Compound, Space group, Functional, Epitaxial strain on AlN(0001) at the optimal symmetry-conserving lattice match [%], Minimum matching area on AlN(0001) within 2% lattice mismatch [Å²], Misfit strain for the best simple lattice match to AlN(0001) [%]
HfOsP, "P-62m, hexagonal", DFT-r2SCAN, 2.7, 109, 2.7
OsPTi, "P-62m, hexagonal", DFT-r2SCAN, 0.3, 33, 0.3
BHf2P, "P6_3/mmc, hexagonal", DFT-r2SCAN, 2.4, 75, 11.3